Calculated properties

| formula | system | method | mean bond length ⟨r⟩ of the stretching bonds [Å] |
|---|---|---|---|
| α-cristobalite SiO2(101) surface with 4.9 single silanol groups per nm² | band of the Si-O stretch of OH bonded to Al and Si (one mode per cell) at the reacting site before the step Al-O-H* + Hf(NMe2)4 → Al-O-Hf(NMe2)3* + HNMe2 (earlier: AlMe3 monomer binds at O-H and loses Me as CH4, then H2O replaces the grafted group's Me with OH, releasing CH4 (twice)), 1.6 nm² cell | rev-vdW-DF2 | 1.705 |